formula & space group & method & result \\
\hline
La2Ni2Zn & #71 & phonons alone in r2SCAN, at 300 K & mean free path of electrons at 300 K in r2SCAN 2.5 nm \\
LuCuSn & P63mc & PBEsol, harmonic & lowest optical phonon at Γ (negative if imaginary) by PBEsol 93 cm⁻¹; highest phonon at Γ without the LO shift by PBEsol 196 cm⁻¹; lowest phonon among the waves that double the cell (negative if imaginary) by PBEsol 59 cm⁻¹; most imaginary phonon (negative, or 0 if there is none) by PBEsol 0 cm⁻¹; top of the phonon spectrum by PBEsol 200 cm⁻¹; mean phonon frequency by PBEsol 128 cm⁻¹ \\
Li2PtP & #166 & r²SCAN & calculated band gap 0.00 eV \\
HgSi2O4 & F-43m & r²SCAN & electron effective mass 0.73 m_e \\